crystal  system  method  remark  result
bare α-Al$_{2}$O$_{3}$(0001) slab  ordered monolayer of the thiol C7H8S (R-SH → RS* + H*, R = benzyl, H* on a surface anion), molecules packed at 3.41 per nm², 2 to a cell  rev-vdW-DF2  -  mean number of adsorbate–substrate bonds 1.5 per molecule; mean d(S_mol–Al_surf) 2.24 Å; distance from the adsorbed molecule's C to the surface Al it is bonded to 2.36 Å
bare GaN(10$\bar{1}$0) surface  ordered monolayer of the phosphonic acid C7H9O3P (R-PO(OH)2 → RPO3H* + H*, R = benzyl, H* on a surface anion), molecules packed at 4.06 per nm², 2 to a cell  rev-vdW-DF2  protons moved, so the layer isn't quite the equation's product  mean number of adsorbate–substrate bonds 1.5 per molecule; mean d(O_mol–Ga_surf) 1.86 Å
bare rutile SnO$_{2}$(110)  ordered monolayer of the thiol C7H8S (R-SH → RS* + H*, R = benzyl, H* on a surface anion), molecules packed at 3.11 per nm², 2 to a cell  rev-vdW-DF2  sensitive to the slab's thickness  mean number of adsorbate–substrate bonds 1 per molecule; mean d(S_mol–Sn_surf) 2.50 Å
bare AlN(10-10)  ordered monolayer of the thiol C6H6S (R-SH → RS* + H*, R = phenyl, H* on a surface anion), 3.24 molecules per nm², 1 per cell  rev-vdW-DF2  -  mean number of adsorbate–substrate bonds 2 per molecule; mean d(S_mol–Al_surf) 2.48 Å
bare Al(111)  ordered monolayer of the amine C6H7N (R-NH2 → RNH2*, R = phenyl), 3.63 molecules per nm², 1 per cell  rev-vdW-DF2  -  mean number of adsorbate–substrate bonds 1 per molecule; distance from the adsorbed molecule's N to the surface Al it is bonded to 2.23 Å
clean Rh(111)  ordered monolayer of the thiol C12H10S (R-SH → RS* + ½ H2, R = biphenyl-4-yl), molecules packed at 4.02 per nm², 2 to a cell  rev-vdW-DF2  -  mean number of adsorbate–substrate bonds 3 per molecule; mean d(S_mol–Rh_surf) 2.42 Å
bare RuAl(110) surface  ordered monolayer of the thiol C6HF5S (R-SH → RS* + ½ H2, R = pentafluorophenyl), molecules packed at 3.19 per nm², 2 to a cell  rev-vdW-DF2  r2SCAN+rVV10's magnetism here may be an artefact  mean number of adsorbate–substrate bonds 2 per molecule; mean d(S_mol–Ru_surf) 2.34 Å
bare tetragonal SrTiO3(001), TiO2-ended  ordered monolayer of the carboxylic acid C7H6O2 (R-COOH → RCOO* + H*, R = phenyl, H* on a surface anion), molecules packed at 2.2 per nm², 2 to a cell  rev-vdW-DF2  -  mean number of adsorbate–substrate bonds 2 per molecule; mean d(O_mol–Ti_surf) 2.04 Å